First-principles data

| Compound | Symmetry | Case | Theory | Remark | Calculated band gap [eV] | experimental value |
|---|---|---|---|---|---|---|
| Na₂Li₂Se₃O | #156 | - | r²SCAN+D4 | - | 0.45 | - |
| ZrTi3O8 | C2/m | at 12 GPa | GW (G0W0 from PBE) | - | 3.56 | - |
| Zr₃CN₂ | #164 | -1% (0001) biaxial strain | DFT-PBE | - | 0.00 | - |
| ZrBeSi | #194 | +0.75% (101̄0) biaxial strain | hybrid DFT (HSE06) | - | 0.00 | - |
| YLuO₃ | #194 | - | PBE0@PBE | - | 5.85 | - |
| LiOH | #129 | - | GW (G0W0 from PBE) | - | 7.55 | - |
| Ba₂LaNbO₆ | #12 | -1% (001) biaxial strain | DFT-PBEsol | - | 3.13 | - |
| YSc₂N₃ | #164 | - | hybrid DFT (HSE06) | doubtful: the step to a band edge, which was taken from another method's bands, may not hold here | 0.90 | - |
| ordered Mg₀.₅Zn₀.₅O | #156 | - | r²SCAN+rVV10 | - | 2.25 | Mg0.5Zn0.5O (alloy): band gap 4.5 eV (film, metastable solid solution) |
| ordered Hf₀.₅Zr₀.₅GeO₄ | #82 | +2% (001) biaxial strain | HSE06@PBE | - | 5.56 | - |
| CuSnPbBr₆ | #149 | under 8 GPa | rVV10 | - | 0.00 | - |
| ScTaO₄ | #119 | -1.5% strain applied along the [100] axis | hybrid DFT (HSE06) | - | 4.24 | - |